Computed values

single Cu atom on free-standing graphene with a divacancy whose rim is decorated with one H on each of its 4 atoms, adatom at its binding site by r2SCAN+rVV10 -> net atomic charge of Cu from Bader analysis 0.18 e, local magnetic moment on the Cu atom from Hirshfeld partitioning 0.54 Bohr magnetons, total magnetic moment 1 Bohr magnetons, shortest Cu–C distance d_min 1.97 angstrom
free-standing Hf0.5Zr0.5O2 slab (parent phase: monoclinic P21/c, orientation: (111), cation layers: 5), alternating Hf/Zr layers, coverage of 3 HCl per 49 Å² surface cell on each side by r2SCAN+rVV10 (remark: not checked against measurements; sensitive to the arrangement of H) -> average bond length of 4-fold coordinated O at the surface with the lower vacuum level 2.17 angstrom, mean net Bader charge of O with 4 nearest-neighbor cations at the face with the lower E_vac -1.33 e, average bond length d of OH with 2 cation neighbors on the lower-vacuum-level side 2.18 angstrom, mean q_Bader of OH bound to 2 cations (face with lower E_vac) -0.69 e, mean bond length of H2O with 1 nearest-neighbour cation at the face of lower vacuum energy 2.19 angstrom, ⟨q_Bader⟩ for H2O coordinated by 1 cation on the lower-E_vac surface 0.03 e
Mo(NH3)I(ad) → Mo(NH2)I(ad) + H(ad) on β-Mo2N(001) (Mo/N-terminated) by harmonic transition-state theory on r2SCAN+rVV10//rev-vdW-DF2 (remark: the same calculation in rev-vdW-DF2 missed its lab check on barriers; the program warned about an electronic state) -> base-10 logarithm of the per-site reverse rate constant in s⁻¹ at 300 °C and unit coverages -2.8
TaHF2 + F⁻ channel of DEA to gaseous TaHF3 by ωB97M-V//ωB97X-D3(BJ) (remark: not checked against measurements; a ground state's spin is unsure) -> thermochemical threshold Eth(0 K) 2.69 eV
undoped tetragonal Hf0.25Zr0.75O2 (P42/nmc) with charge-uncompensated vacancies on 4.69% of O sites, fully relaxed Zr24Hf8O61 supercell, one special quasi-random structure by HSE06 on r2SCAN+rVV10 geometries (remark: not checked against measurements) -> calculated bandgap (counting any defect levels) 1.50 eV
reaction in which peracetic acid oxidizes the Si–Ge bond of the SiGe model cluster SiH2F–GeH3 in water, 1 M etchant, +3 explicit H2O, multi-step oxidation by ωB97M-V/SMD//B3LYP-D4 (remark: this method missed its lab check; in ωB97M-V/SMD it lies below a neighboring minimum, so is no barrier from that side) -> ΔG at 25 °C from the separated reactants to the first transition state (Si–O bond formation with hydrogen transfer) 35.0 kJ mol⁻¹
Al5Mo (space group R-3c) by PBEsol (remark: not checked against measurements) -> dimensionless electron–phonon coupling λel-ph 0.301, electron–phonon transport coupling parameter λtr for current along a 0.298, λtr along the c axis 0.337, Allen-Dynes logarithmic average phonon frequency 26.8 meV
metal-insulator-metal stack (amorphous SiO2, TaN(001) electrodes, O excess of 4.0 atoms/nm²), Ta atom (bonded to 6 N at 2.14 to 2.26 Å; 4.4 Å into the electrode from the electrode's outer plane) in a stack by PBEsol ΔSCF on r2SCAN geometries (remark: atoms' shifts narrowly missed their lab check; one small model of the interface) -> Ta 4f binding energy relative to gas-phase TaF5 (solid referenced to the Fermi level, gas to the vacuum level) -11.36 eV, Ta 4f chemical shift from the mean binding energy in the electrode interior -0.01 eV, tantalum 4f binding energy shift excluding final-state screening, measured from the average line inside the electrode -0.01 eV, final-state component of the Ta 4f CLS (vs. mean line in the electrode interior) 0.00 eV